Relaxed structures from a DFT study of the aqueous cleavage of the Ge-Ge bond of GeH(GeH3)2-GeH3 (a cluster model of germanium) by OH⁻ with N(CH3)4⁺; 3 further explicit waters, its parts already together

They can include metastable forms and fragments. Learned potentials proposed many of the starting structures.

The reactants' complex (4 C, 4 Ge, 29 H, 1 N and 4 O atoms, singlet), relaxed in B3LYP-D4 in a continuum of water:
42
pbc="F F F"
Ge 3.154 -0.366 1.587
Ge 2.668 2.009 1.316
Ge 2.203 2.629 -0.994
Ge 0.897 2.709 2.845
O 0.211 -3.193 -1.783
C -1.783 0.269 -1.634
N -1.873 0.389 -0.143
C -1.896 1.837 0.242
C -0.684 -0.273 0.486
C -3.127 -0.278 0.336
O 0.929 -3.807 0.656
O -2.354 -3.566 -1.497
O 1.745 -1.098 -2.15
H 3.951 -0.6 2.89
H 3.986 -0.918 0.411
H 1.85 -1.18 1.686
H 3.95 2.785 1.717
H 1.89 4.139 -1.085
H 1.001 1.863 -1.574
H 3.431 2.34 -1.886
H 0.078 3.878 2.256
H 1.508 3.183 4.183
H -0.071 1.55 3.15
H 1.126 -1.89 -2.009
H -0.865 0.766 -1.967
H -1.756 -0.794 -1.896
H -2.662 0.752 -2.075
H -1.975 1.906 1.332
H -0.965 2.303 -0.1
H -2.762 2.311 -0.237
H -0.666 -1.324 0.179
H 0.22 0.24 0.144
H -0.775 -0.19 1.575
H -3.986 0.217 -0.134
H -3.089 -1.334 0.048
H -3.179 -0.179 1.426
H 0.667 -3.571 -0.298
H 1.39 -3.021 0.985
H -2.796 -2.904 -2.048
H -1.358 -3.402 -1.637
H 1.225 -0.318 -1.91
H 0.544 -3.868 -2.392

The products' complex (4 C, 4 Ge, 29 H, 1 N and 4 O atoms, singlet), relaxed in B3LYP-D4 in a continuum of water:
42
pbc="F F F"
Ge 0.134 3.302 -1.515
Ge 1.059 1.156 -0.777
Ge 1.679 1.31 1.59
Ge 1.191 -3.147 -0.485
O 2.485 0.728 -1.755
C -3.72 -0.919 2.344
N -2.623 -0.57 1.385
C -2.499 0.922 1.292
C -1.329 -1.153 1.869
C -2.943 -1.129 0.031
O 2.015 -0.953 -3.696
O 4.316 -0.563 -0.407
O 3.637 2.801 -2.866
H -1.104 3.706 -0.681
H 1.175 4.437 -1.372
H -0.301 3.266 -2.999
H -0.03 0.068 -0.976
H 2.028 -0.058 2.216
H 2.918 2.221 1.747
H 0.542 1.929 2.435
H 0.971 -4.463 0.283
H -0.137 -2.69 -1.107
H 2.227 -3.381 -1.601
H 1.711 -2.071 0.479
H -4.658 -0.489 1.973
H -3.469 -0.502 3.326
H -3.797 -2.012 2.401
H -3.457 1.329 0.948
H -1.704 1.162 0.578
H -2.248 1.312 2.285
H -1.444 -2.241 1.94
H -0.545 -0.901 1.149
H -1.1 -0.724 2.851
H -3.032 -2.219 0.117
H -2.129 -0.867 -0.654
H -3.889 -0.693 -0.311
H 2.073 -1.83 -3.289
H 2.183 -0.307 -2.932
H 3.839 -1.289 0.019
H 3.599 -0.064 -0.922
H 3.191 3.575 -2.491
H 3.184 2.01 -2.423

An intermediate (4 C, 4 Ge, 29 H, 1 N and 4 O atoms, singlet), relaxed in B3LYP-D4 in a continuum of water:
42
pbc="F F F"
Ge 3.113 0.438 1.377
Ge 1.578 -1.425 1.742
Ge -0.211 -0.996 3.344
Ge 2.299 -0.646 -2.503
O 0.727 -1.87 0.167
C 0.379 2.782 -1.538
N -0.944 2.268 -1.057
C -0.784 1.674 0.309
C -1.442 1.215 -2.002
C -1.929 3.396 -1
O -1.974 -1.724 0.185
O -2.28 -4.132 1.452
O 0.211 -4.614 0.144
H 4.32 0.007 0.521
H 2.414 1.629 0.702
H 3.637 0.895 2.757
H 2.364 -2.699 2.141
H 0.408 -0.579 4.695
H -1.131 0.138 2.856
H -1.062 -2.262 3.569
H 3.432 -1.516 -3.231
H 1.545 -0.255 -3.86
H 3.174 0.692 -2.451
H 1.196 -1.495 -0.639
H 0.245 3.204 -2.541
H 1.087 1.946 -1.567
H 0.728 3.552 -0.84
H -1.763 1.324 0.653
H -0.082 0.836 0.244
H -0.395 2.446 0.983
H -0.706 0.403 -2.032
H -1.556 1.665 -2.995
H -2.405 0.845 -1.634
H -2.031 3.821 -2.005
H -1.551 4.152 -0.301
H -2.89 3.001 -0.652
H -2.227 -0.953 0.714
H -0.983 -1.697 0.152
H -2.244 -3.227 1.051
H -2.085 -3.99 2.39
H -0.648 -4.581 0.615
H 0.467 -3.666 0.084
